DFT results

| formula | space group | case | theory | remark | result |
|---|---|---|---|---|---|
| Pt5S5Se4Te | P3m1 | neutral Pt-on-Se antisite (site 3 of 4), 45-atom cell | TM | - | density of states within about 0.4 eV of the Fermi level 0.212 states/eV per atom |
| Ba4SbTe2Cl | I4/mmm | (100) surface, 3.4 Å film | N12 | - | electron affinity 1.9 eV |
| YTaN2O | Pmc21 | - | HSE06 | - | volume 13 Å³ per atom |
| Sc2TeSe | R-3m | (11-20) surface, 13.8 Å film | r2SCAN | - | surface energy 0.8 J/m² |
| Pt5In2 | Cccm | (110) surface, 11.9 Å film | r²SCAN+SOC | - | work function 4.9 eV |
| CuGe₃As₄ | Pmn2₁ | Sb_As (site 1 of 3), 1/16 substitution | LDA | doubtful: it includes the strain energy of another functional's geometry | substitution energy 0.4 eV |
| inverse perovskite Sc₃InN | - | O_N, 1/8 substitution | HSE06 | - | density of states within about 0.4 eV of the Fermi level 0.417 states/eV per atom |
| orthorhombic MnAl₆ | - | As_Mn, 1/4 substitution | PET-OMat-S (machine-learned potential) | - | substitution energy 2.2 eV |
| NiAs-type AlP | P63/mmc | (10-10) surface, 9.3 Å film | HSE12 | doubtful: it includes the strain energy of another functional's geometry | surface energy 1.2 J/m² |
| InGaS₃ | P6₁ | neutral V_S (site 2 of 3), 30-atom supercell, referenced to the pure elements | PBEsol+D3(BJ) | doubtful: it includes the strain energy of another functional's geometry | formation energy 2.4 eV |
| GaVO₄ | Cmcm | - | HSE06 | - | theoretical widest gap near the Fermi level 4.878 eV; theoretical gap between filled and empty levels 4.878 eV |
| Cu₃O₂F₂ | P2₁/c | (010) facet, 9.0 Å thick film | r2SCAN | - | ionization potential 5.9 eV |
| NbMo2 | I4/mmm | - | PET-OMat-S (machine-learned potential) | - | elastic constant C44 71.73 GPa; Poisson's ratio (Hill average) 0.330; longitudinal speed of sound in a polycrystal 5.983 km/s; transverse speed of sound in a polycrystal 3.012 km/s; elastic Debye temperature 394.5 K |
| V4Co4Si3Ge | P-43m | - | SCAN | - | mean electron effective mass 0.41 electron masses |
| TiNbZnSn | Pmmm | neutral Sn_Ti, cell size N_atoms = 32 | PBEsol | - | density of states within about 0.4 eV of the Fermi level 0.522 states/eV per atom |
| Li₆P₂Te₃Se₅ | P1 | - | LDA | doubtful: it includes the strain energy of another functional's geometry | formation energy -0.6 eV per atom |